PaSb<sub>2</sub> (space group P4/nmm, No. 129) | r²SCAN+rVV10 | bandwidth of hyperbolic dispersion 0.07 eV | CIE 1976 a,b chroma 6 | CIE L* 79 | a* (CIE 1976 L*a*b*) -3 | yellowness (b*) 5 | lowest plasma energy E<sub>p</sub> over electric-field directions 1.09 eV
VNiSi (space group Pnma, No. 62) | r²SCAN | bandwidth of hyperbolic dispersion 0.00 eV | CIE 1976 a,b chroma 2 | CIE L* 77 | a* (CIE 1976 L*a*b*) -1 | yellowness (b*) 1 | α<sub>sol</sub> (flat surface) 46 %
ZnGaSnSb3 (space group Imm2) | r²SCAN | bandwidth of hyperbolic dispersion 0.00 eV | CIE 1976 a,b chroma 4 | CIE L* 70 | a* (CIE 1976 L*a*b*) 1 | yellowness (b*) -4 | α<sub>sol</sub> (flat surface) 57 %
Nb<sub>8</sub>Mo (space group Fmmm, No. 69) | r²SCAN+rVV10 | bandwidth of hyperbolic dispersion 0.00 eV | CIE 1976 a,b chroma 3 | CIE L* 80 | a* (CIE 1976 L*a*b*) 2 | yellowness (b*) -2 | lowest plasma energy E<sub>p</sub> over electric-field directions 6.71 eV
Nb<sub>5</sub>W<sub>3</sub> (space group P4/mmm, No. 123) | r²SCAN | bandwidth of hyperbolic dispersion 0.00 eV | CIE 1976 a,b chroma 2 | CIE L* 80.4 | a* (CIE 1976 L*a*b*) 1 | yellowness (b*) 1 | lowest plasma energy E<sub>p</sub> over electric-field directions 6.00 eV
Sc3RuC4 (space group Immm) | r²SCAN | bandwidth of hyperbolic dispersion 0.11 eV | CIE 1976 a,b chroma 1 | CIE L* 72 | a* (CIE 1976 L*a*b*) 1 | yellowness (b*) 0.0 | lowest plasma energy E<sub>p</sub> over electric-field directions 1.74 eV
V<sub>7</sub>W (space group Im-3m, No. 229) | r²SCAN | bandwidth of hyperbolic dispersion 0.00 eV | CIE 1976 a,b chroma 3 | CIE L* 78 | a* (CIE 1976 L*a*b*) -2 | yellowness (b*) 2 | lowest plasma energy E<sub>p</sub> over electric-field directions 5.20 eV
Sc<sub>4</sub>SbTe<sub>3</sub> (space group I4/mmm, No. 139) | r²SCAN+D4 | bandwidth of hyperbolic dispersion 0.00 eV | CIE 1976 a,b chroma 6 | CIE L* 58 | a* (CIE 1976 L*a*b*) 1 | yellowness (b*) -6 | lowest plasma energy E<sub>p</sub> over electric-field directions 2.59 eV
tetragonal PrCu2Si2 (space group I4/mmm, tetragonal) | r²SCAN | bandwidth of hyperbolic dispersion 0.00 eV | CIE 1976 a,b chroma 4 | CIE L* 75 | a* (CIE 1976 L*a*b*) 4 | yellowness (b*) 1 | lowest plasma energy E<sub>p</sub> over electric-field directions 5.22 eV
Nb<sub>2</sub>Te (space group C2/m, No. 12) | r²SCAN | bandwidth of hyperbolic dispersion 0.00 eV | CIE 1976 a,b chroma 2 | CIE L* 77.1 | a* (CIE 1976 L*a*b*) 0.00 | yellowness (b*) 2 | lowest plasma energy E<sub>p</sub> over electric-field directions 1.91 eV
BiIn<sub>2</sub>Te<sub>3</sub> (space group P-3m1, No. 164) | r²SCAN+rVV10 | bandwidth of hyperbolic dispersion 0.00 eV | CIE 1976 a,b chroma 4 | CIE L* 86 | a* (CIE 1976 L*a*b*) 1 | yellowness (b*) 4 | lowest plasma energy E<sub>p</sub> over electric-field directions 4.22 eV
Np<sub>2</sub>Ni<sub>3</sub>Si<sub>5</sub> (space group Ibam, No. 72) | r²SCAN | bandwidth of hyperbolic dispersion 0.00 eV | CIE 1976 a,b chroma 2 | CIE L* 75 | a* (CIE 1976 L*a*b*) 1 | yellowness (b*) 2 | lowest plasma energy E<sub>p</sub> over electric-field directions 1.41 eV
CaBi<sub>2</sub> (space group C2/m, No. 12) | r²SCAN+rVV10 | bandwidth of hyperbolic dispersion 1.45 eV | CIE 1976 a,b chroma 1 | CIE L* 78.9 | a* (CIE 1976 L*a*b*) 1 | yellowness (b*) 1 | lowest plasma energy E<sub>p</sub> over electric-field directions 1.46 eV
ordered HgTe<sub>0.8</sub>S<sub>0.2</sub> (space group R3m, No. 160) | r²SCAN+rVV10 | bandwidth of hyperbolic dispersion 0.00 eV | CIE 1976 a,b chroma 6 | CIE L* 68 | a* (CIE 1976 L*a*b*) -1 | yellowness (b*) 6 | α<sub>sol</sub> (flat surface) 65 %
tetragonal ErNi2P2 (space group I4/mmm, tetragonal) | r²SCAN+rVV10 | bandwidth of hyperbolic dispersion 0.00 eV | CIE 1976 a,b chroma 3 | CIE L* 72 | a* (CIE 1976 L*a*b*) 3 | yellowness (b*) 0.0 | lowest plasma energy E<sub>p</sub> over electric-field directions 4.09 eV
SrZn2Sn2 (space group P21/m) | r²SCAN | bandwidth of hyperbolic dispersion 0.42 eV | CIE 1976 a,b chroma 4 | CIE L* 79 | a* (CIE 1976 L*a*b*) -2 | yellowness (b*) -4 | lowest plasma energy E<sub>p</sub> over electric-field directions 1.60 eV
Ti<sub>2</sub>NbSn (space group Fm-3m, No. 225) | r²SCAN | bandwidth of hyperbolic dispersion 0.00 eV | CIE 1976 a,b chroma 2 | CIE L* 79 | a* (CIE 1976 L*a*b*) 1 | yellowness (b*) 2 | lowest plasma energy E<sub>p</sub> over electric-field directions 3.69 eV
BaCdGa3 (space group I-4m2) | r²SCAN | bandwidth of hyperbolic dispersion 0.00 eV | CIE 1976 a,b chroma 0.0 | CIE L* 81 | a* (CIE 1976 L*a*b*) 0.00 | yellowness (b*) 0.0 | lowest plasma energy E<sub>p</sub> over electric-field directions 4.10 eV
Ba<sub>3</sub>ZnAl<sub>4</sub> (space group P6<sub>3</sub>mc, No. 186) | r²SCAN | bandwidth of hyperbolic dispersion 0.00 eV | CIE 1976 a,b chroma 1 | CIE L* 78 | a* (CIE 1976 L*a*b*) -1 | yellowness (b*) 1 | lowest plasma energy E<sub>p</sub> over electric-field directions 2.52 eV
ZrCu2Si2 (space group I4/mmm) | r²SCAN | bandwidth of hyperbolic dispersion 0.00 eV | CIE 1976 a,b chroma 2 | CIE L* 78 | a* (CIE 1976 L*a*b*) 0.00 | yellowness (b*) 2 | lowest plasma energy E<sub>p</sub> over electric-field directions 2.96 eV
Sc4Mg3Cu (space group P4/mmm) | r²SCAN | bandwidth of hyperbolic dispersion 0.00 eV | CIE 1976 a,b chroma 4 | CIE L* 79 | a* (CIE 1976 L*a*b*) 1 | yellowness (b*) 3 | lowest plasma energy E<sub>p</sub> over electric-field directions 2.46 eV
Pd<sub>2</sub>InTe (space group P2<sub>1</sub>/c, No. 14) | r²SCAN | bandwidth of hyperbolic dispersion 0.00 eV | CIE 1976 a,b chroma 4.2 | CIE L* 77 | a* (CIE 1976 L*a*b*) 1 | yellowness (b*) 4 | lowest plasma energy E<sub>p</sub> over electric-field directions 2.48 eV
HoAu<sub>3</sub>Ga<sub>7</sub> (space group R-3c, No. 167) | r²SCAN | bandwidth of hyperbolic dispersion 0.00 eV | CIE 1976 a,b chroma 1 | CIE L* 85 | a* (CIE 1976 L*a*b*) 0.00 | yellowness (b*) 1 | lowest plasma energy E<sub>p</sub> over electric-field directions 2.27 eV
HfZrTi<sub>2</sub>Sb<sub>2</sub> (space group I4mm, No. 107) | r²SCAN | bandwidth of hyperbolic dispersion 0.00 eV | CIE 1976 a,b chroma 6 | CIE L* 75.6 | a* (CIE 1976 L*a*b*) 0.00 | yellowness (b*) 6 | lowest plasma energy E<sub>p</sub> over electric-field directions 1.72 eV